Computed values

compound & space group & functional & K0 [GPa] \\
\hline
tetragonal Cu3PS4 & #121 & r²SCAN & 89 \\
tetragonal HfZnGa5 & #123 & r²SCAN & 83 \\
ThAl2 & P6/mmm & r²SCAN & 91 \\
trigonal La2AsO2 & #164 & r²SCAN & 91 \\
Mg2Sn5Te8 & P-3m1 & r²SCAN & 22 \\
tetragonal Cs2RbLuH6 & #87 & r²SCAN & 16 \\
orthorhombic V3(PO4)2 & #29 & r2SCAN+U & 109 \\
rhombohedral K5Cr8S16 & #166 & r²SCAN & 29 \\
Ac3BeN3 & P4/mmm & r²SCAN & 103 \\
tetragonal KBaZrSbO6 & #129 & r²SCAN & 167 \\
L21 Fe2VGa & - & r2SCAN+rVV10 & 163 \\
tetragonal PrB2C2 & #127 & r²SCAN & 175 \\
tetragonal CuAlSi2N4 & #82 & r2SCAN+rVV10 & 239 \\
hexagonal ZrRuB & #189 & r²SCAN & 236 \\
WAl2C3 & Cmc21 & r²SCAN & 176 \\
LiAl3 & P63/mmc & GGA-PBEsol & 64 \\
rhombohedral CaLaSb2 & #166 & r²SCAN & 42 \\
Ta2NbB6 & R-3m & r²SCAN & 296 \\
trigonal BiGeSbO6 & #149 & r²SCAN & 159 \\
garnet-type Ca3Zn3Te2O12 & - & r²SCAN & 120 \\
triclinic NiV3O9 & #2 & r²SCAN & 45 \\
BaAl2O(BO3)2 & R32 & r²SCAN & 96 \\
trigonal TlFe(CO3)(SeO3) & #159 & r2SCAN+U+rVV10 & 51 \\
trigonal Cs3RbSc12Hf8N24 & #164 & r²SCAN & 167 \\